beta-silicon nitride, aluminum–hydrogen complex (Al(Si)–Hᵢ), charge -1, spin 1/2, about Cs symmetry, nucleus: N with 3 Si at 1.74 Å, 2.51 Å from the atom with the most spin / HSE06 (remark: this charge is never the stable one) / ¹⁴N HFC principal value A_ii (lowest in magnitude) 2.16 MHz / ¹⁴N A-tensor eigenvalue of intermediate magnitude 2.18 MHz / ¹⁴N HFC tensor principal value of greatest magnitude 8.91 MHz / core-polarization contribution to the ¹⁴N isotropic hyperfine coupling constant -2.01 MHz